Within LDA, an In-on-Cd substitution (In$_{\mathrm{Cd}}$) in CdSnMg$_{2}$Se$_{4}$ (P4/mmm) (1-in-4 replacement) (remark: doubtful: it includes the strain energy of another functional's geometry) is found to have a substitutional energy of 0.13 eV.